{"formula": "yttrium(III) selenide (001)", "sg": "Fddd, No. 70", "case": "6.0 Å film", "xc": "r²SCAN", "electron affinity [eV]": 3.1}